First-principles data

Compound	Symmetry	System	Functional	Remark	Result
BGa3N3P	#156	(11-20) face, 6.4 Å thick film	HISS	-	electron affinity 3.30 eV
BaCaBiBr	R-3m	(10-11) surface, 4.5 Å film	HSE06	-	surface energy 0.35 J/m2
Cu4Mg2SiGeSe3S5	Cm	-	r2SCAN	-	mean electron mass 0.25 m_e
HfInIr	#189	-	r²SCAN+SOC	-	volume 18.5 Å³/atom
beta-LaS3Yb	-	-	SOGGA	-	bulk modulus 83 GPa
ordered Cs0.5K0.5NaTe	#99	neutral Cs vacancy, cell size N_atoms = 24	mTASK	doubtful	net spin moment of the cell 0.993 μB
Sn2ZnO3	Pmn21	sheet, 2 layers	r²SCAN+D3(BJ)	-	mean distance to the nearest neighbour 1.987 Å; height between the outermost atoms 9.120 Å; mean spacing of the layers 4.626 Å
CN5Nb2Ti4	#12	-	PET-OMAD-S (machine-learned potential)	without LO-TO splitting	top optical phonon 752 cm-1
ordered BiInTe1.5S1.5	#6	-	rev-vdW-DF2	-	volume 28.9 Å³/atom
C3HfNbV	#156	-	r2SCAN	-	density of states within about 0.2 eV of the Fermi level 0.276 states/eV per atom
BaPd2Sb2Zr	#164	(10-10) face, 11.8 Å thick film	PET-OMat-S (machine-learned potential)	-	surface energy 0.88 J/m2
AgMgZn2	#119	neutral Zn vacancy (site 1 of 2), cell size N_atoms = 32	r2SCAN	-	mean outward shift of the defect site's first shell of neighbours -0.021 Å; largest shift of a host atom 0.034 Å
Cl2O2Pb2Sr	#12	free-standing 2D crystal, 2-layer	r2SCAN	-	mean electron mass 0.56 m_e
BrCs5H4	#12	-	PET-OMat-S (machine-learned potential)	-	bulk modulus 9 GPa
Sr2TeBr2	P-3m1	(11-20) surface, 7.1 Å film	HSE12	-	computed smallest direct gap 3.316 eV
MoN6Ta5	#174	-	PET-OMAD-S (machine-learned potential)	-	bulk modulus 301 GPa
BaBi2F12	P-1	sheet, 1 layer	HISS	doubtful	hole mass (harmonic mean over directions) 5.308 m_e
rutile (O2Ti)	-	Y-on-Ti substitution, site fraction 1/8	HSE06	doubtful: a missing or small moment may come from starting with too little spin, or none	substitution energy 2.57 eV
kesterite Cu2ZnGeS4	I-4	Ta substituting for Ge, 1 in 4	LDA	doubtful: the moment doesn't fit the electron count, so bands are partly filled on this k-mesh	net spin moment of the cell 0.719 μB; largest spin moment on one atom 0.484 μB
In2Pd7Sr3	#12	neutral Pd vacancy (6-fold site), 36-atom cell, chemical potentials of the pure elements	r2SCAN	-	defect formation energy 1.91 eV
Li5AuO4	C2/m	-	HSE06	-	computed widest gap near the Fermi level 3.900 eV; computed gap between filled and empty levels 3.900 eV
GaPt2Ti	#194	-	PBEsol	-	computed band gap 0.00 eV
Al2NP	#115	neutral P self-interstitial, 32-atom cell, chemical potentials of the pure elements	r2SCAN	-	defect formation energy 1.98 eV
SrPdZnGa2	I-4m2	(100) surface, 4.4 Å film	HSE06	-	computed band gap 0.00 eV
BaGa2Ge2	#164	(11-20) face, 10.8 Å thick film	r2SCAN	-	density of states within about 0.2 eV of the Fermi level 0.085 states/eV per atom
Ba2CuGe2O7	P-421m	F substituting for O (next to 2 Ge), 1 in 28	HISS	doubtful: the run may have ended in a false, metastable or unconverged electronic or spin state	computed widest gap near the Fermi level 3.897 eV; computed gap between filled and empty levels 0.000 eV; largest spin moment on one atom 0.622 μB
NTaV2	#12	-	r2SCAN	-	energy of formation -0.85 eV/atom
AlCa2Zn3	#194	-	r²SCAN+SOC	-	density of states within about 0.4 eV of the Fermi level 0.371 states/eV per atom
IO6RhSr	#149	-	r2SCAN	-	energy of formation -1.33 eV/atom
NO2SrTa	#26	-	MACE-MPA-0 (machine-learned potential)	-	bulk modulus 143 GPa
HfNbO8Ti2	#65	(100) face, 9.9 Å thick film	AM05	-	net moment 0.06 μB/atom
FeInTi2	-	(110)-oriented film, about 8 Å thick, orientation given in the ordered crystal's axes, with aluminum in place of the outermost indium	r2SCAN	-	computed band gap 0.00 eV